First-principles data

Q: What does DFT-PBEsol give for the (010) surface of Sr3SSe2 (Immm) (6.1 Å film)?
A: The electron affinity (EA) is 2.2 eV.

Task: estimate the DFT-PBEsol result for the neutral point defect V_C (site 3 of 8) in TaSiC2 (R3m, rhombohedral) (calculated in a cell of 48 atoms).
Answer: D(E) averaged from about 0.4 eV below to about 0.4 eV above E_F 0.319 states/eV per atom

Task: estimate the DFT-PBEsol result for a neutral Sr vacancy in SrLaSi4 (I-4m2) (30-atom cell).
Answer: D(E) averaged from about 0.4 eV below to about 0.4 eV above E_F 0.328 states/eV per atom

Q: What does DFT-r2SCAN give for the (11-20) ordered Cd0.4Zn0.6Se surface (R3m, rhombohedral) (6.1 Å thick film)?
A: The ionisation energy is 5.9 eV.

Task: estimate the PET-MAD-S 1.6 (machine-learned potential) result for SrMgAu2Ge2 (P-3m1, trigonal).
Answer: lowest Γ-point phonon frequency excluding acoustic modes (imaginary reported as negative) 38.34 cm⁻¹

Task: estimate the DFT-HSE06 result for Ca2RhPdN (P4/mmm, tetragonal).
Answer: D(E) averaged from about 0.4 eV below to about 0.4 eV above E_F 0.339 states/eV per atom

Q: What does DFT-r2SCAN give for the point defect Te_Sb (site 2 of 2) in ordered GaAs0.75Sb0.25 (Cm, monoclinic) (1 out of 6)?
A: The a-axis length is 7.117 Å, the unit-cell parameter b is 4.109 Å, the lattice parameter c is 26.87 Å, the mean dopant–neighbour distance over the 4 closest atoms is 2.699 Å and the atomic volume change ΔΩ/Ω_0 is 0.788 %.

Q: What does DFT (LDA) give for a neutral Ge vacancy (site 1 of 2) in Si3CGe2 (P3m1) (24-atom cell)?
A: The D(E) averaged from about 0.4 eV below to about 0.4 eV above E_F is 0.251 states/eV per atom.

Task: estimate the SevenNet-l3i5 (machine-learned potential) result for the neutral point defect Nb_Te in Nb2Te (P4/nmm, tetragonal) (Te-rich limit, 24-atom supercell) (remark: doubtful: it includes the strain energy of another functional's geometry).
Answer: E_form 2.8 eV

Task: estimate the DFT (LDA) result for an ultrathin sheet of MgV2O2F8 (C2/m, monoclinic) (2-layer-thick film).
Answer: ionisation energy 9.9 eV

Q: What does r2SCAN+D3(BJ)-ATM give for LaLuCu2O2Se2 (P4mm, tetragonal)?
A: The calculated widest gap in the density of states around E_F is 1.536 eV and the calculated HOMO-LUMO energy gap ΔE_HL is 1.536 eV.

Q: What does HSE06+D3(BJ) give for the point defect Bi_Nb (site 1 of 2) in Hf2ZrNb2S10 (P3m1, trigonal) (1 out of 6)?
A: The D(E) averaged from about 0.4 eV below to about 0.4 eV above E_F is 0.273 states/eV per atom.